According to HISS, an O vacancy near the interface of amorphous SiO2 on single-layer MoS2 (4.1 Å deep in the a-SiO2 layer measured from interface 1, bonded to 2 Si) (remark: one site in one model; shallow levels aren't counted) has a q (stable for all E_F in the 1L-MoS2 gap) of 0.00 e.